With PBEsol on HSE06 geometries, we obtain for Cl on O's site next to N on O's site in monoclinic ZrO2 (P21/c) (charge +1, spin 1/2, on the O site with 3 Zr at a mean 2.09 Å and the O site with 3 Zr at a mean 2.09 Å, about C1 symmetry, nucleus: Zr with 5 O at 2.05 to 2.19 Å, 1 N at 2.23 Å and 1 Cl at 2.45 Å, 2.23 Å from the atom with the most spin) (remark: this charge is never the stable one; the isotropic part is numerically unsure by about 3 MHz; the isotropic part lacks core polarization) an isotropic hyperfine parameter a for zirconium-91 of 8.09 MHz.